## Ru(C2H5)Cp(CO)2* → Ru(C2H4)Cp(CO)2* + H* on Ru(10-15) precovered with 8.9 CO per nm², 1.69 nm² cell
rev-vdW-DF2 results
remark: this method missed its lab check on clean surfaces' barriers
activation barrier from the adsorbed reactant: 1.02 eV

## reaction Ir(EtCp)(chd)* → Ir(EtCp)* + chd* on Ir(211) precovered with 7.7 CO per nm², 1.82 nm² cell, chd: 1,3-cyclohexadiene
rev-vdW-DF2 results
remark: this method missed its lab check on clean surfaces' barriers; an adsorbate's ring lies on the surface, and has nearly left its metal; the barrier may be far too high, as the path may not begin at the reactant's lowest pose; the saddle has no imaginary mode on a rigid slab
activation barrier from the adsorbed reactant: 1.61 eV

## dissociation of adsorbed Ta(CH3O)4(NH) to adsorbed Ta(CH3O)3(NH) and CH3O on N-terminated ε-TaN(10-11)
r2SCAN+rVV10//rev-vdW-DF2 results
remark: the same calculation in rev-vdW-DF2 missed its lab check; the barrier may be too low, as DFT didn't follow the whole path
activation barrier from the adsorbed reactant: 0.15 eV

## reaction Al(N(CH3)2)(Me-amd)* → Al(Me-amd)* + N(CH3)2* on Al/Cu-terminated η2-CuAl(001) (axes b < c < a), Me-amd: N,N'-dimethylacetamidinate
rev-vdW-DF2 results
remark: this method missed its lab check; the barrier may be too low, as DFT didn't follow the whole path
activation barrier from the adsorbed reactant: 1.52 eV

## reaction HCOOH* → HCO* + OH* on Mo(110) precovered with 1.1 PhMe per nm², 1.75 nm² cell
rev-vdW-DF2 results
remark: this method missed its lab check on clean surfaces' barriers
activation barrier from the adsorbed reactant: 0.32 eV
reverse activation barrier from the separately adsorbed products: 1.78 eV

## elementary step (CH3)3CNH2* → CH3C(CH2)(CH3)NH2* + H* on EtCp-covered Rh(111) (1.9 EtCp nm⁻²), 1.57 nm² cell
rev-vdW-DF2 results
remark: this method missed its lab check on clean surfaces' barriers
activation barrier from the adsorbed reactant: 0.84 eV

## CH2CCN* → CH2CC* + N* step on a θ-CuAl2(101) slab with mixed Al/Cu termination
RPBE//rev-vdW-DF2 results
activation barrier from the adsorbed reactant: 1.20 eV

## Ti5Si3(0001), Si/Ti-terminated: CO* → C* + O*
rev-vdW-DF2 results
remark: this method missed its lab check; the program warned about an electronic state
activation barrier from the adsorbed reactant: 0.95 eV
energy of the transition state relative to the gas-phase reactant: -1.67 eV

## reaction HfH(Cp)* → Hf(Cp)* + H* on Hf/N-terminated HfN(100)
RPBE//rev-vdW-DF2 results
activation barrier from the adsorbed reactant: 0.88 eV

## reaction Ni(iPr-dad)2* → Ni(iPr-dad)* + iPr-dad* on Ni/Si-terminated NiSi(111) precovered with 7.8 Ni per nm², 1.54 nm² cell, iPr-dad: 1,4-diisopropyl-1,4-diazabutadiene
r2SCAN+rVV10//rev-vdW-DF2 results
remark: the same calculation in rev-vdW-DF2 missed its lab check on clean surfaces' barriers; DFT didn't follow the whole path
activation barrier from the adsorbed reactant: 1.19 eV
energy of the transition state relative to the gas-phase reactant: -2.24 eV

## WOCl4* → WOCl3* + Cl* on H-precovered, Si-terminated tetragonal WSi2(112) (7.2 H/nm²), 1.24 nm² cell
rev-vdW-DF2 results
remark: this method missed its lab check on clean surfaces' barriers; the layer rearranges into a higher form than its reference, and a lower one may exist; DFT didn't follow the whole path
activation barrier from the adsorbed reactant: 0.83 eV

## reaction Al(N(CH3)2)(Cp)* → Al(Cp)* + N(CH3)2* on Al-terminated D023-ZrAl3(110)
optB88-vdW//rev-vdW-DF2 results
remark: the same calculation in rev-vdW-DF2 missed its lab check
activation barrier from the adsorbed reactant: 0.78 eV